First-principles data

hydroxylated m-ZrO2(-111), bridging OH coverage 4.5 nm⁻², reaction O-H* + Si(nPr)(OMe)3 → O-Si(nPr)(OMe)2* + MeOH (Si(nPr)(OMe)3 = trimethoxy(propyl)silane), 1.33 nm² cell
functional: HSE06-D3(BJ)//r²SCAN+rVV10
remark: not checked against measurements
reaction energy (from the separated reactants to the adsorbed products): -2.29 eV
reaction energy (from the separated reactants to the separated products): -1.39 eV
desorption energy of the gaseous product: 0.89 eV

OH-terminated amorphous SiO2 (4.1 OH nm⁻²), bis(ethylcyclopentadienyl)ruthenium adsorbed on a full inhibitor layer of 2,2,6,6-tetramethyl-3,5-heptanedione (enol) (bound by Hthd + OH* → C11H19O2* + H2O; 1.4 per nm²), 1.45 nm² cell
functional: r²SCAN+rVV10
remark: one patch of a glass that a learned potential made; the reference layer relaxed to a lower form; the slab has a lower form
shortest distance from the molecule's H to an inhibitor's H: 2.05 Å
height of the precursor's Ru above the undisturbed layer's top heavy atom: -0.6 Å
net Bader charge of the adsorbed molecule: 0.01 e

Zr on Se's site in free-standing monolayer 1T-ZrSe2
functional: dielectric-dependent range-separated hybrid r²SCAN
remark: a further charge may be stable
most stable charge with Fermi level in mid gap: 2 e
highest stable charge: 2 e
lowest stable charge: -1 e

amorphous SiOCN containing 11 atomic percent hydrogen (modeled as Si40O40N18C10H14), one Xe atom, at one cell's bottleneck, in a ring of 9 Si, 6 N and 3 O atoms, centred 1.75 Å from the nearest atom of the undisturbed glass, closest contact Xe to H 2.48 Å
functional: transition-state theory on r²SCAN+rVV10
remark: not checked against measurements; the glass is a bond-switching model; uncertain by an order of magnitude or more; a real film may be far more permeable
log10 of the permeability in mol/(m s Pa) (that cell's, dilute gas, 200 °C): -40.3
log10 of the permeability in mol/(m s Pa) (that cell's, dilute gas, 400 °C): -32.7

surface decomposition of SiCl3F* to SiCl2F* + Cl* on the Si termination of NbSi2(10-12)
functional: r²SCAN+rVV10//rev-vdW-DF2
remark: the same calculation in rev-vdW-DF2 missed its lab check
activation barrier from the adsorbed reactant: 0.59 eV
energy of the transition state relative to the gas-phase reactant: 0.20 eV

the reaction Rh(C2H4)2(Cp)* + H* → Rh(C2H4)2* + CpH* on Rh(211)
functional: harmonic transition-state theory on r²SCAN+rVV10//rev-vdW-DF2
remark: the same calculation in rev-vdW-DF2 missed its lab check on barriers; only an estimate, as no saddle converged; the slab's lower magnetic state isn't used
log10 of the forward rate constant in s⁻¹ (200 °C, per site at unit coverages): 4.7
log10 of the forward rate constant in s⁻¹ (300 °C, per site at unit coverages): 6.2
log10 of the forward rate constant in s⁻¹ (400 °C, per site at unit coverages): 7.4

clean (0001) face of Al2O3 in the alpha phase, F atom (bonded to Xe, and to Al of the surface) of intact adsorbed XeF2, coverage 0.73 per nm²
functional: PBEsol ΔSCF on r²SCAN+rVV10 geometries
remark: not checked against measurements; at best metastable, as a reacted form is lower; less sure, as electrons probably drifted into a level that the hole pulls down
core-level F 1s binding-energy shift (relative to F bonded to Xe in gaseous XeF2): -0.64 eV

amorphous InGaZnO4 of low density (4.75 g/cm³), O atom (bonded to 2 In and 1 Ga; 3.57 Å from the defect) at interstitial H (charge +1; as a hydroxyl; nearest metals In at 2.5 Å, In at 2.6 Å, In at 2.7 Å, Zn at 2.9 Å and Ga at 3.2 Å)
functional: HSE06 on r²SCAN geometries
remark: such values missed their lab check; a learned potential made the glass
quadrupole coupling C_Q of ¹⁷O: 5.20 MHz